HSE06 run on orthorhombic DyAsTe(101) slab in Pnma, no. 62, DyTe-terminated, with Te beneath, from the bulk band edges (remark: 4f levels left out) finished: electron affinity = 3.78 eV
r²SCAN run on orthorhombic CuMnCrO₄ in Imma, no. 74 finished: formation energy = -1.87 eV per atom